[r²SCAN] KB6 in Pm-3m, (111) surface: electron work function = 4.49 eV
[r²SCAN] As2CoNi(01-11) surface in #164: electron work function = 4.90 eV
[r²SCAN+rVV10] TiNiSi-type LaPtSn(210) surface: electron work function = 3.36 eV
[r²SCAN] Sc3Ni2 in P4/mbm, (210) surface, no spin: electron work function = 3.09 eV
[GGA-PBEsol] rock-salt NZr(100) surface: electron work function = 2.33 eV [measured: NZr (Fm-3m): work function = 3.9 eV]
[r²SCAN+rVV10] Sr3Ir in Cmcm, (010) surface: electron work function = 2.88 eV
[r²SCAN] Al5Li2Mg(100) surface in #139: electron work function = 3.97 eV
[r²SCAN] CoNiV6(312) surface in #200, NM calculation: electron work function = 4.02 eV
[r²SCAN] Sc5As4S in Immm, (105) surface: electron work function = 3.79 eV
[r²SCAN] Ca2Ge2Pb(301) surface in #127: electron work function = 3.50 eV
[r²SCAN] SrPd2Al9 in I41/amd, (100) surface: electron work function = 3.57 eV
[r²SCAN] La4Ni2Ru(100) surface in #122, NM calculation: electron work function = 2.47 eV
[r²SCAN] Ni2Si3(20-25) surface in #194, NM calculation: electron work function = 4.57 eV
[r²SCAN] HfZr in P-6m2, (11-20) surface: electron work function = 3.08 eV
[r²SCAN] Ca2Pd7ZnP3 in I-4m2, (116) surface: electron work function = 4.27 eV
[RPBE] B2Co3Y(30-31) surface in #191, NM calculation: electron work function = 3.80 eV
[r²SCAN] AgPb2(100) surface in #140: electron work function = 3.92 eV
[r²SCAN+rVV10] η2-CuAl in C2/m, (010) surface: electron work function = 4.79 eV
[r²SCAN] In2Pd2Sc(01-11) surface in #164: electron work function = 4.11 eV
[r²SCAN] Ag5Ga2(201) surface in #15: electron work function = 4.54 eV
[GGA-PBEsol] AsIn2Se(100) surface in #123: electron work function = 4.23 eV
[r²SCAN] UZrC2 in R-3m, (10-14) surface: electron work function = 2.58 eV
[r²SCAN] O2PbY2(101) surface in #139: electron work function = 3.34 eV
[r²SCAN] Mo2Nb3Ta2(10-14) surface in #166: electron work function = 4.03 eV